compound & case & theory & remark & result \\
\hline
OH-terminated α-quartz SiO2(0001) with 9.7 OH nm⁻² as geminal silanols & surface Si atom (bonded to 4 O; 1.0 Å below the surface's top heavy atom; one of 7 alike) & r2SCAN ΔSCF on r2SCAN+rVV10 geometries & its lab check passed, but had no case like this & core-level Si 2p3/2 binding energy (from the vacuum level, calibrated to one measured line) 108.69 eV; core-level Si 2p3/2 binding-energy shift (relative to the substrate's own line) 0.00 eV; initial-state part of the Si 2p3/2 shift (relative to the substrate's own line) -0.21 eV; final-state (screening) part of the Si 2p3/2 shift (relative to the substrate's own line) 0.21 eV \\
a-InGaZnO4 cooled at a rate of 3 × 10¹² K/s & Zn atom (bonded to 4 O at 1.94 to 2.15 Å), non-defective cell, melt-quench realization 8 & LAK on r2SCAN geometries & such values missed their lab check; a learned potential made the glass & quadrupole coupling C_Q of ⁶⁷Zn 34.6 MHz \\
5-atom Pt nanocluster on the CH3-capped Si(111) surface, one CH3 per top Si atom & - & r2SCAN+rVV10 & this method missed its lab check; reactions weren't searched for, so a lower one may exist & energy of a form that breaks surface bonds, relative to the lowest intact form -1.89 eV \\
Σ73 (1 1 12)[1-10] symmetric tilt grain boundary in bcc Mo & - & LAK + Landauer transport & the same calculation in r2SCAN missed its lab check; may depend on the cell's size & specific resistance 0.529 fΩ m²; mean electron reflection probability 38.7 %; Landauer conductance per area 0.7317 ×10¹⁵ S/m² \\